When La7C54 (lanthanum carbide) (space group P-31m, trigonal) is calculated with r2SCAN+rVV10, the formation enthalpy is -0.11 eV per atom.